trigonal ordered In₀.₅Ga₀.₅S₀.₅Se₀.₅ (P3m1), freestanding sheet, number of layers: 1 by DFT-LDA → ionization potential 6.04 eV
monoclinic GeSiN₂O(100) (P2₁), 9.6 Å thick film by DFT-LDA → ionization potential 7.17 eV
monoclinic zirconia(100), 15.2 Å thick film by r2SCAN meta-GGA → ionization potential 7.54 eV
tetragonal ordered Sn₀.₅Ge₀.₅O₂(110) (I4₁md), 4.7 Å thick film by GGA-PBE → ionization potential 8.17 eV
lead bromide iodide (PbIBr), freestanding sheet by GGA-PBE → ionization potential 6.65 eV
orthorhombic ordered Hf₀.₅Ti₀.₅O₂(010) (P2₁2₁2), 5.1 Å thick film by TPSS → ionization potential 6.74 eV
AlTaO4 (C2/m), (100) surface, 5.8 Å film by DFT-LDA → ionization potential 7.88 eV
monoclinic ordered BiSbSe₁.₅Te₁.₅ (Pm), freestanding sheet, thickness of 2 layers by DFT-LDA (remark: doubtful) → ionization potential 5.32 eV
trigonal Zn₂SrN₂(112̄0) (P3̄m1), 5.4 Å thick film by PBE+D3 → ionization potential 3.33 eV
β-magnesium chloride, freestanding sheet, thickness of 2 layers by r2SCAN+D3(BJ) → ionization potential 8.58 eV
monoclinic ordered Mg₀.₂₅Cd₀.₂₅Zn₀.₅O(010) (Cm), 5.0 Å thick film by GGA-PBEsol → ionization potential 5.78 eV
monoclinic TiGe₂O₆(001) (C2), 11.6 Å thick film by GGA-PBEsol → ionization potential 8.34 eV
monoclinic ordered Ge₂.₅Si₁.₅C(010) (Cm), 7.3 Å thick film by DFT-LDA → ionization potential 5.04 eV
diamond cubic silicon(111), 6.3 Å film with H-terminated surfaces by GGA-PBEsol → ionization potential 4.88 eV
monoclinic AlSc₂N₃(010) (C2/c), 9.3 Å thick film by RPBE → ionization potential 3.70 eV
orthorhombic ordered Sn₀.₅Si₀.₅O₂(010) (Cmmm), 9.7 Å thick film by HSE06@PBE → ionization potential 8.30 eV
SnZnBr₆, freestanding sheet by rSCAN → ionization potential 7.48 eV
orthorhombic ordered Mg₀.₈Cd₀.₂O(010) (Immm), 6.6 Å thick film by GGA-PBE → ionization potential 5.00 eV
rhombohedral ordered Cd₀.₂Zn₀.₈S(112̄0) (R3m), 3.8 Å thick film by GGA-PBEsol → ionization potential 6.15 eV
ordered W₀.₅Mo₀.₅O₂, freestanding sheet by r2SCAN meta-GGA → ionization potential 6.73 eV
CdHgSSe (R3m), (11-20) surface, 8.6 Å film by DFT-LDA → ionization potential 5.90 eV
monoclinic ordered HfSnS₁.₅Se₂.₅ (Cm), freestanding sheet, thickness of 2 layers by rev-vdW-DF2 (remark: doubtful) → ionization potential 6.15 eV
MgInAlO4 (R3m), (11-20) surface, 5.0 Å film by r2SCAN meta-GGA → ionization potential 5.79 eV
monoclinic ordered MoS₀.₅Se₁.₅ (Cm), freestanding sheet, thickness of 2 layers by HSE06@PBE (remark: doubtful) → ionization potential 4.98 eV
In3NAsSb (P3m1), (11-20) surface, 8.3 Å film by GGA-PBE → ionization potential 4.73 eV
trigonal Al₂GaAs₃(112̄0) (P3m1), 6.0 Å thick film by optB88-vdW → ionization potential 5.34 eV
WSeTe, neutral Te-site vacancy in a sheet, supercell of 36 atoms by HSE06 hybrid DFT (remark: doubtful) → ionization potential 5.29 eV
LiF (Fm-3m), (110) surface, 15.6 Å film by GGA-PBE → ionization potential 7.15 eV [observed: LiF (Fm-3m): ionisation energy = 12 eV (approximate value, top of F 2p valence band)]
rhombohedral MgLiH₃(112̄0) (R3c), 9.9 Å thick film by revPBE → ionization potential 5.35 eV
orthorhombic Ge₂Si(100) (Pmn2₁), 8.0 Å film with H-terminated surfaces by TPSS → ionization potential 4.62 eV
tetragonal ordered AlP₀.₈As₀.₂(100) (I4̄), 17.6 Å thick film by revTPSS → ionization potential 5.18 eV
tetragonal Ga₃PSb₂(100) (I4̄m2), 8.5 Å thick film by r2SCAN+D3(BJ) → ionization potential 4.79 eV